DFT (r2SCAN) predicts that Mo2C [Pbcn] (ζ-Fe2N-type structure, axes a < c < b, in shear on (010) along [100], other stresses relaxed) (remark: past the first instability in r2SCAN) has a lowest Γ-point optical mode frequency at a shear strain of 17.5% (imaginary frequencies given as negative) of -0.34 THz and a lowest Γ-point optical mode frequency at a shear strain of 21% (imaginary frequencies given as negative) of -0.97 THz.

DFT (r2SCAN) predicts that CoAl [Pm-3m] (tensile axis ∥ [221], all other σij = 0) (remark: run without spin, though a magnetic state lies lower at the highest stress; past the first instability in r2SCAN) has a minimum phonon frequency over q-points commensurate with a small supercell at a tensile strain of 17.5% (excluding acoustic modes at Γ, imaginary given as negative) of 2.89 THz and a minimum phonon frequency over q-points commensurate with a small supercell at a tensile strain of 20% (excluding acoustic modes at Γ, imaginary given as negative) of 1.70 THz.

DFT (r2SCAN) gives AlP [F-43m] (tensile axis ∥ [100], all other σij = 0) a minimum phonon frequency over q-points commensurate with a small supercell at a tensile strain of 20% (excluding acoustic modes at Γ, imaginary given as negative) of 3.25 THz, a minimum phonon frequency over q-points commensurate with a small supercell at a tensile strain of 27.5% (excluding acoustic modes at Γ, imaginary given as negative) of 2.88 THz and a minimum phonon frequency over q-points commensurate with a small supercell at a tensile strain of 30% (excluding acoustic modes at Γ, imaginary given as negative) of 2.10 THz.

DFT (r2SCAN) gives TiAl [P4/mmm] (L1₀ lattice, sheared in the [100] direction on the (001) plane, remaining stresses relaxed) (remark: run without spin, though a magnetic state lies lower at the highest stress) a frequency of the softest non-translational phonon mode in a small supercell under 14% shear strain (negative values denote imaginary modes) of 1.30 THz and a frequency of the softest non-translational phonon mode in a small supercell under 17.5% shear strain (negative values denote imaginary modes) of 0.81 THz.

r2SCAN+rVV10 predicts that P [Cmce] (black-P-type (axes a < c < b), uniaxial tensile stress along [001]) has a minimum phonon frequency over q-points commensurate with a small supercell at a tensile strain of 25% (excluding acoustic modes at Γ, imaginary given as negative) of -0.46 THz.

DFT (r2SCAN) gives Si [P6_3/mmc] (hexagonal-diamond structure, in tension along [10-10], other stresses relaxed) a minimum phonon frequency over q-points commensurate with a small supercell at a tensile strain of 17.5% (excluding acoustic modes at Γ, imaginary given as negative) of 2.71 THz.

DFT (r2SCAN) gives ZrN [Fm-3m] (pure shear stress on the (111) plane in the [-1-12] direction) a frequency of the softest non-translational phonon mode in a small supercell under 14% shear strain (negative values denote imaginary modes) of 2.32 THz and a frequency of the softest non-translational phonon mode in a small supercell under 17.5% shear strain (negative values denote imaginary modes) of 1.53 THz.

DFT (r2SCAN) gives TaAl3 [I4/mmm] (D0₂₂, equal biaxial tensile strain within the (100) plane, zero stress along the plane normal) (remark: past the first instability in r2SCAN) a lowest vibrational frequency of a small supercell biaxially strained by 9% (rigid translations removed, imaginary shown as negative) of -1.44 THz.

DFT (r2SCAN) gives SiC [F-43m] (compression ∥ [110], all other σij = 0) (remark: past the first instability in r2SCAN) a lowest phonon frequency at 14% compressive strain (small-supercell wavevectors, translational modes excluded, negative if imaginary) of 5.23 THz, a lowest phonon frequency at 16% compressive strain (small-supercell wavevectors, translational modes excluded, negative if imaginary) of 3.12 THz, a lowest phonon frequency at 18% compressive strain (small-supercell wavevectors, translational modes excluded, negative if imaginary) of -4.34 THz and a lowest phonon frequency at 20% compressive strain (small-supercell wavevectors, translational modes excluded, negative if imaginary) of -7.31 THz.

DFT (r2SCAN) predicts that BeSe [F-43m] (tensile axis ∥ [100], all other σij = 0) (remark: past the first instability in r2SCAN) has a minimum phonon frequency over q-points commensurate with a small supercell at a tensile strain of 30% (excluding acoustic modes at Γ, imaginary given as negative) of -2.00 THz, a minimum phonon frequency over q-points commensurate with a small supercell at a tensile strain of 32.5% (excluding acoustic modes at Γ, imaginary given as negative) of -3.30 THz, a minimum phonon frequency over q-points commensurate with a small supercell at a tensile strain of 35% (excluding acoustic modes at Γ, imaginary given as negative) of -5.01 THz, a minimum phonon frequency over q-points commensurate with a small supercell at a tensile strain of 37.5% (excluding acoustic modes at Γ, imaginary given as negative) of -6.53 THz and a minimum phonon frequency over q-points commensurate with a small supercell at a tensile strain of 42.5% (excluding acoustic modes at Γ, imaginary given as negative) of -8.62 THz.

DFT (r2SCAN) predicts that PtAl2 [Fm-3m] (fluorite-type structure, in tension along [221], other stresses relaxed) (remark: past the first instability in r2SCAN) has a minimum phonon frequency over q-points commensurate with a small supercell at a tensile strain of 12.5% (excluding acoustic modes at Γ, imaginary given as negative) of -0.75 THz, a minimum phonon frequency over q-points commensurate with a small supercell at a tensile strain of 15% (excluding acoustic modes at Γ, imaginary given as negative) of -1.46 THz, a minimum phonon frequency over q-points commensurate with a small supercell at a tensile strain of 17.5% (excluding acoustic modes at Γ, imaginary given as negative) of -1.86 THz and a minimum phonon frequency over q-points commensurate with a small supercell at a tensile strain of 25% (excluding acoustic modes at Γ, imaginary given as negative) of -3.03 THz.

DFT (r2SCAN) gives NiGe [Pnma] (MnP-type, b < a < c, (101)[010] shear, all other stress components relaxed) (remark: the structure may change to another form before the highest stress) a lowest Γ-point optical mode frequency at a shear strain of 19.9% (imaginary frequencies given as negative) of 2.25 THz.

DFT (r2SCAN) gives WC [P-6m2] (WC-type structure, in tension along [0001], other stresses relaxed) (remark: past the first instability in r2SCAN) a minimum phonon frequency over q-points commensurate with a small supercell at a tensile strain of 15% (excluding acoustic modes at Γ, imaginary given as negative) of -8.39 THz and a minimum phonon frequency over q-points commensurate with a small supercell at a tensile strain of 22.5% (excluding acoustic modes at Γ, imaginary given as negative) of -11.97 THz.

DFT (r2SCAN) gives Ru [P63/mmc] (in shear on (11-22) along [-1-123], other stresses relaxed) (remark: past the first instability in r2SCAN) a frequency of the softest non-translational phonon mode in a small supercell under 10.5% shear strain (negative values denote imaginary modes) of -3.17 THz and a frequency of the softest non-translational phonon mode in a small supercell under 14% shear strain (negative values denote imaginary modes) of -4.11 THz.

DFT (r2SCAN) gives Nb [Im-3m] (tensile axis ∥ [111], all other σij = 0) a minimum phonon frequency over q-points commensurate with a small supercell at a tensile strain of 20% (excluding acoustic modes at Γ, imaginary given as negative) of 2.48 THz and a minimum phonon frequency over q-points commensurate with a small supercell at a tensile strain of 27.5% (excluding acoustic modes at Γ, imaginary given as negative) of 1.59 THz.